According to DFT (r2SCAN), HfMoSi₄ (space group No. 123) has a room-temperature resistivity of 18.6 micro-ohm cm.